{"formula": "Ti substituting for Al at the Σ3 (112)[1-10] symmetric tilt grain boundary in CsCl-type RhAl", "case": "one solute atom per 0.87 nm²", "xc": "RPBE", "remark": "not checked against measurements", "segregation energy at the most stable site, relative to a substitutional site in bulk RhAl (negative = favorable segregation) [eV]": -0.19}
{"formula": "Si on the Rh site at the coincidence interface between RhAl(110) and O-terminated α-quartz SiO2(0001)", "case": "one solute per 1.25 nm² of interface, lattice-matched at 10:6 surface cells with a 0° twist, mismatch strain of 0.9% and -1.1% taken up by SiO2", "xc": "RPBE", "remark": "not checked against measurements; an idealized interface, with no sites tried inside the SiO2; the partner has distorted", "segregation energy at the most stable site, relative to a substitutional site in bulk RhAl (negative = favorable segregation) [eV]": -5.74}